Simulation summary

At the r2SCAN+rVV10 level, Mg2ZrS3 [P-3m1, No. 164] shows a transparency bandwidth above the lowest plasmon energy of 0.00 eV, a width of the photon-energy interval showing hyperbolic behaviour of 1.16 eV, a C*ab of 20, a L* of 47, an a* (+ red, − green) of 19 and a b* (yellowness/blueness) of 6.
According to r2SCAN+rVV10, NaBi3Se4 [Pm-3m, No. 221] has a transparency bandwidth above the lowest plasmon energy of 0.00 eV, a width of the photon-energy interval showing hyperbolic behaviour of 0.00 eV, a C*ab of 14, a L* of 80, an a* (+ red, − green) of -11 and a b* (yellowness/blueness) of -9.